W6Mo (R-3), (11-20) surface, 17.9 Å film
functional: PBE
γ_surf: 3.55 J/m^2

NiCu6 (C2/m), (100) surface, 12.6 Å film
functional: MS2
remark: doubtful: it includes the strain energy of another functional's geometry
γ_surf: 1.94 J/m^2

cesium lead bromide (I4/mcm, #140), (100)-oriented surface, 4.2 Å film
functional: PBE
γ_surf: 0.17 J/m^2

L12 Fe3Pd, (111)-oriented surface, 6.5 Å film
functional: WC
remark: doubtful: it includes the strain energy of another functional's geometry
γ_surf: 2.15 J/m^2

ordered Hf0.5Ti0.5O2 (I41md, #109), (110)-oriented surface, 7.1 Å film
functional: SCAN
remark: doubtful: it includes the strain energy of another functional's geometry
γ_surf: 1.27 J/m^2

wurtzite AlN (P63mc), (10-10) surface, 10.8 Å film
functional: PBEsol
remark: doubtful: it includes the strain energy of another functional's geometry
γ_surf: 2.30 J/m^2

ordered W0.5Mo0.5N (Pnnm, #58), (100)-oriented surface, 7.4 Å film
functional: PBEsol
remark: doubtful: it includes the strain energy of another functional's geometry
γ_surf: 2.43 J/m^2

C49 TiSi2 (Cmcm), (001) surface, 8.9 Å film
functional: PBE
remark: doubtful: it includes the strain energy of another functional's geometry
γ_surf: 1.57 J/m^2

Fe1 Mo1 P1 (Pnma, #62), (010)-oriented surface, 5.5 Å film
functional: PBE
remark: doubtful: it includes the strain energy of another functional's geometry
γ_surf: 2.80 J/m^2

As1 Te1 Ti1 (Immm, #71), (100)-oriented surface, 5.3 Å film
functional: PET-OMAD-S (machine-learned potential)
γ_surf: 1.01 J/m^2

Pb3SeTe2 (Immm), (001) surface, 6.7 Å film
functional: PBE
remark: doubtful: it includes the strain energy of another functional's geometry
γ_surf: 0.44 J/m^2

In1 Pd1 Sn1 (P3m1, #156), (11-20)-oriented surface, 5.1 Å film
functional: r2SCAN
remark: doubtful: it includes the strain energy of another functional's geometry
γ_surf: 0.73 J/m^2

Al2 Co1 Pt1 Ru2 (P4mm, #99), (110)-oriented surface, 6.2 Å film
functional: PET-OMat-S (machine-learned potential)
γ_surf: 1.86 J/m^2

AlB2-type TiB2 (P6/mmm), (11-20) surface, 6.0 Å film
functional: SevenNet-0 (machine-learned potential)
γ_surf: 3.39 J/m^2

Ag1 As1 Ba1 (P63/mmc, #194), (11-20)-oriented surface, 9.1 Å film
functional: PET-MAD-S 1.6 (machine-learned potential)
γ_surf: 0.77 J/m^2

4H-zinc sulfide, (11-20)-oriented surface, 7.6 Å film
functional: SevenNet-l3i5 (machine-learned potential)
γ_surf: 0.42 J/m^2

dimanganese boride (I4/mcm, #140), (101)-oriented surface, 6.4 Å film
functional: BLYP
remark: doubtful: it includes the strain energy of another functional's geometry
γ_surf: 2.87 J/m^2

ordered InP0.5Sb0.5 (R-3m, #166), (11-20)-oriented surface, 4.0 Å film
functional: PBE
γ_surf: 0.35 J/m^2

fluorite-type cobalt disilicide (Fm-3m, #225), (111)-oriented surface, 9.2 Å film
functional: MACE-MPA-0 (machine-learned potential)
γ_surf: 1.50 J/m^2

La3ScGe3 (P-6m2), (11-20) surface, 7.0 Å film
functional: r2SCAN
γ_surf: 1.11 J/m^2

Mo2 Nb1 (P-3m1, #164), (10-10)-oriented surface, 13.1 Å film
functional: AM05
remark: doubtful: the cells may differ in a second way, such as a distortion that only some of them made, so their differences needn't come from the stated change
γ_surf: 2.65 J/m^2

ordered AlP0.5As0.5 (R3m, #160), (11-20)-oriented surface, 7.9 Å film
functional: PBE
remark: doubtful: it includes the strain energy of another functional's geometry
γ_surf: 0.78 J/m^2

alpha-quartz beryllium fluoride, (0001)-oriented surface, 8.7 Å film
functional: PBE
remark: doubtful: it includes the strain energy of another functional's geometry
γ_surf: 1.14 J/m^2

Be1 S2 Se1 Zn2 (Imm2, #44), (010)-oriented surface, 11.1 Å film
functional: r2SCAN
γ_surf: 0.57 J/m^2